Simulation summary

Formula & Space group & System & Method & Remark & Result \\
\hline
L12 Pt3Pb & - & - & SCAN & - & density of states within about 0.2 eV of the Fermi energy 0.284 states/eV per atom \\
NiAs-type NiSb & - & P63/mmc before relaxation & TPSS & - & density of states within about 0.2 eV of the Fermi energy 0.500 states/eV per atom; mean magnitude of the group velocity on the Fermi surface 6.207 10⁵ m/s \\
TaNbMn4 & F-43m, #216 & - & LDA (VWN) & - & density of states within about 0.2 eV of the Fermi energy 1.712 states/eV per atom; max. atomic spin moment m_s 0.000 μ_B \\
CeGa2Al2 & I4/mmm, #139 & - & PW91 & doubtful & density of states within about 0.2 eV of the Fermi energy 1.450 states/eV per atom; spin polarization P close to the Fermi level 62.39 % \\
CsS2 & I4/mmm, #139 & - & r2SCAN & - & density of states within about 0.2 eV of the Fermi energy 1.474 states/eV per atom; mean magnitude of the group velocity on the Fermi surface 1.908 10⁵ m/s \\
ScB3N4 & Imm2 & - & r2SCAN+D3(BJ) & - & density of states within about 0.2 eV of the Fermi energy 0.139 states/eV per atom \\
MoWRu4Co2 & P-6m2, #187 & biaxial ε_∥ = +2%, (0001) plane & PBE & - & density of states within about 0.2 eV of the Fermi energy 1.155 states/eV per atom; spin polarization P close to the Fermi level -4.38 %; max. atomic spin moment m_s 1.401 μ_B; strain energy 15.33 meV per atom; ⟨σ_∥⟩ (tension positive) 8.754 GPa \\
Ge3SiC2 & P3m1, #156 & pressure: 4 GPa & PBEsol & - & density of states within about 0.2 eV of the Fermi energy 0.273 states/eV per atom \\
TlBiSe2 & R-3m, #166 & lattice parameters set to TlBiS2 values & r2SCAN & - & density of states within about 0.2 eV of the Fermi energy 0.006 states/eV per atom \\
InAl3C3 & P-6m2, #187 & under uniaxial strain of -1% in the [0001] direction & PW91 & - & density of states within about 0.2 eV of the Fermi energy 0.235 states/eV per atom \\
Sm-type Li & - & under uniaxial strain of +2% in the [0001] direction & PBEsol & - & density of states within about 0.2 eV of the Fermi energy 0.493 states/eV per atom; mean magnitude of the group velocity on the Fermi surface 7.769 10⁵ m/s \\
Zr4CoCu & I422, #97 & - & PBE & - & density of states within about 0.2 eV of the Fermi energy 1.171 states/eV per atom \\
CaRu2Ge2 & I4/mmm, #139 & - & LDA & - & density of states within about 0.2 eV of the Fermi energy 0.486 states/eV per atom \\
GaB3As2Sb2 & P3m1, #156 & - & PBEsol & - & density of states within about 0.2 eV of the Fermi energy 0.065 states/eV per atom \\
Zn6PAs3 & R-3m & - & PBE & doubtful & density of states within about 0.2 eV of the Fermi energy 0.204 states/eV per atom \\
MoReTe4 & Cm, #8 & under uniaxial strain of -1.5% in the [010] direction & PBE+D3(BJ) & - & density of states within about 0.2 eV of the Fermi energy 0.412 states/eV per atom; strain energy 1.822 meV per atom; uniaxial stress (+ tensile, − compressive) -1.597 GPa \\
Sb & P63/mmc, #194 & - & PBE & doubtful & density of states within about 0.2 eV of the Fermi energy 0.464 states/eV per atom \\
BeZn2 & Amm2 & - & r2SCAN+rVV10 & - & density of states within about 0.2 eV of the Fermi energy 0.179 states/eV per atom \\
SnCuO2 & P4mm, #99 & - & optB88-vdW & - & density of states within about 0.2 eV of the Fermi energy 0.392 states/eV per atom; mean magnitude of the group velocity on the Fermi surface 3.478 10⁵ m/s \\
Ga2PSb & P3m1, #156 & - & vdW-DF-C09 & doubtful & density of states within about 0.2 eV of the Fermi energy 0.049 states/eV per atom \\
TiNbN2 & P-6m2, #187 & - & PBEsol & - & density of states within about 0.2 eV of the Fermi energy 0.610 states/eV per atom; mean magnitude of the group velocity on the Fermi surface 2.444 10⁵ m/s \\
LiIr & P-6m2, #187 & - & PBE & - & density of states within about 0.2 eV of the Fermi energy 0.667 states/eV per atom \\
1T-NbSe2 & P-3m1, #164 & biaxial ε_∥ = -0.5%, (0001) plane & PBE+D3(BJ) & - & density of states within about 0.2 eV of the Fermi energy 0.533 states/eV per atom; mean magnitude of the group velocity on the Fermi surface 5.309 10⁵ m/s; strain energy 0.600 meV per atom; ⟨σ_∥⟩ (tension positive) -0.878 GPa \\
Ag5CuSn2 & Pmm2, #25 & under uniaxial strain of -1% in the [010] direction & r2SCAN & - & density of states within about 0.2 eV of the Fermi energy 0.264 states/eV per atom; strain energy 0.519 meV per atom; uniaxial stress (+ tensile, − compressive) -0.798 GPa \\
L12 La3In & Pm-3m, #221 & - & r2SCAN & - & density of states within about 0.2 eV of the Fermi energy 1.395 states/eV per atom; mean magnitude of the group velocity on the Fermi surface 2.911 10⁵ m/s; G_Hill 18.54 GPa; Hill-averaged Young's modulus 48.18 GPa; elastic constant C11 59.01 GPa; elastic constant C12 30.50 GPa \\
antiperovskite Sc3BPb & - & shear strain of +3% between the [110] and [001] directions & rSCAN & - & density of states within about 0.2 eV of the Fermi energy 0.224 states/eV per atom; strain energy 3.658 meV per atom; shear stress τ 1.905 GPa \\
Mo3Ir & Pmm2, #25 & - & LAK & - & density of states within about 0.2 eV of the Fermi energy 0.951 states/eV per atom \\
IrCoGe & P63/mmc, #194 & pressure: 6 GPa & optB88-vdW & - & density of states within about 0.2 eV of the Fermi energy 0.674 states/eV per atom \\
CoIr2 & P-3m1, #164 & - & r2SCAN & - & density of states within about 0.2 eV of the Fermi energy 0.943 states/eV per atom; mean magnitude of the group velocity on the Fermi surface 4.884 10⁵ m/s; spin polarization P close to the Fermi level -21.56 %; max. atomic spin moment m_s 1.822 μ_B \\
Li2Zn2GaSb & R3m, #160 & - & vdW-DF & - & density of states within about 0.2 eV of the Fermi energy 0.234 states/eV per atom \\
BaMnS3 & P63/mmc, #194 & ferromagnetic & PBEsol+SOC & doubtful & density of states within about 0.2 eV of the Fermi energy 0.182 states/eV per atom \\
Fe3CoB4 & Pm, #6 & under uniaxial strain of +1% in the [001] direction & PBE & - & density of states within about 0.2 eV of the Fermi energy 0.683 states/eV per atom; spin polarization P close to the Fermi level -69.86 %; max. atomic spin moment m_s 1.330 μ_B; strain energy 0.533 meV per atom; uniaxial stress (+ tensile, − compressive) 2.292 GPa \\